[ωB97M-V/SMD//B3LYP-D4 with 12 explicit outer waters plus a DLPNO-CCSD(T) correction found without them] aqueous conversion of TaO(OH)3(H2O)2, HSO4⁻ and H⁺ into Ta(SO4)(OH)3(H2O)2 plus H2O, ligand, in any protonation state: sulfate (remark: not checked against measurements, and ωB97M-V/SMD's mean absolute error on binding constants is 1.8 log units): log K at 25 °C = 0.2